DFT results

Selenium incorporated on the oxygen sublattice (Se_O) in alpha-quartz SiO2 (charge -1, spin 1/2, about C1 symmetry, nucleus: O with 2 Si at 1.60 to 1.69 Å, 1.69 Å from the atom with the most spin) was studied in r2SCAN on HSE06 geometries (remark: this charge is never the stable one), where its ¹⁷O quadrupole coupling constant equals -3.93 MHz and its atomic spin population (Voronoi partitioning) equals 0.118 electrons.

Aluminum incorporated on the hafnium sublattice (Al_Hf) in ferroelectric orthorhombic HfO2 (charge +1, spin 1, about C1 symmetry, nucleus: O with 1 Al at 1.95 Å and 2 Hf at 2.05 to 2.20 Å, 2.42 Å from the atom with the most spin) was studied in r2SCAN on HSE06 geometries (remark: a lower, rearranged state exists; the electron may be partly the host's own), where its ¹⁷O quadrupole coupling constant equals -1.80 MHz and its atomic spin population (Voronoi partitioning) equals 0.191 electrons.

Fe on Al's site in α-Al2O3 in R-3c (charge 0, spin 5/2, about C3 symmetry, nucleus: O with 3 Al at 1.84 to 1.97 Å and 1 Fe at 1.92 Å, 1.92 Å from the atom with the most spin, mean of 3 alike) was studied in r2SCAN on HSE06 geometries, where its ¹⁷O quadrupole coupling constant equals 2.03 MHz and its atomic spin population (Voronoi partitioning) equals 0.148 electrons.

The lithium–vacancy complex (Li_Zn–Vac_O) in ZnGaInO4 in P2/m, no. 10 (Ga and Zn ordered in rows, charge 0, spin 1/2, on the O site with 3 In and 1 Zn at a mean 2.12 Å, about Cs symmetry, nucleus: O with 1 Zn at 2.03 Å and 3 In at 2.13 to 2.19 Å, 3.94 Å from the atom with the most spin) was studied in r2SCAN on HSE06 geometries (remark: this charge is never the stable one), where its ¹⁷O quadrupole coupling constant equals 1.38 MHz and its atomic spin population (Voronoi partitioning) equals 0.073 electrons.